We ran r2SCAN on BaMgPdSn2 in P4/nmm, #129 and found that its DOS at E_F is 0.42 per eV per atom.

When ZnPSeS2 in C2/m is calculated with r2SCAN+rVV10, the zz component of the Se electric-field-gradient tensor in its principal axis system is 43.0 ×10²¹ V/m², the EFG asymmetry (Se) is 0.10, the zz component of the S electric-field-gradient tensor in its principal axis system is 17.7 ×10²¹ V/m², the EFG asymmetry (S) is 0.07, the modulus of the sulfur nuclear quadrupole coupling e²Qq/h is 29.7 MHz and the highest nuclear quadrupole resonance frequency of sulfur is 14.9 MHz.

When ZrVSn in I4/mmm is calculated with r2SCAN, the real part of the dielectric function at 633 nm is 4.9 and the ε″(633 nm) is 22.

We ran r2SCAN on Sc4CO2N in I4/mmm, #139 and found that its small-sphere absorption in water over the 400–700 nm range is 16 μm²/μm³ and its small-sphere absorption in water over the 700–1350 nm range is 20 μm²/μm³.

We ran r2SCAN+U on Ca2V(PO4)(P2O7) in P21/c, #14 and found that its Bader volume averaged over Ca sites is 12.3 Å3, its Bader volume averaged over V sites is 8.1 Å3, its Bader volume averaged over P sites is 2.8 Å3 and its Bader volume averaged over O sites is 14.5 Å3.

We ran r2SCAN on Sc4SnN3 in P63/mmc, #194 and found that its volume is 14 Å³ per atom.

When Rh2PdB2 in Cc, #9 is calculated with r2SCAN, the avg. Bader charge (Rh) is -0.12 e, the avg. Bader charge (Pd) is -0.07 e and the avg. Bader charge (B) is 0.16 e.

When Sc4ZnSnO in Cmcm, #63 is calculated with r2SCAN, the Sc 3d contribution to N(E_F) in states per eV per Sc atom is 0.47, the Zn 3d contribution to N(E_F) in states per eV per Zn atom is 0.008, the Sn 5s contribution to N(E_F) in states per eV per Sn atom is 0.005, the Sn 5p contribution to N(E_F) in states per eV per Sn atom is 0.054 and the O 2p contribution to N(E_F) in states per eV per O atom is 0.015.